{"formula": "MoZn4", "sg": "Im-3m", "xc": "TM", "atomic volume [Å3/atom]": 20}
{"formula": "GdYBi", "sg": "I4/mmm", "xc": "DFT-r2SCAN", "atomic volume [Å3/atom]": 30}
{"formula": "Ba2Al2Se5", "sg": "P-3m1", "xc": "DFT (LDA)", "atomic volume [Å3/atom]": 29}
{"formula": "VCdI4", "sg": "C2/m", "xc": "rVV10", "atomic volume [Å3/atom]": 35}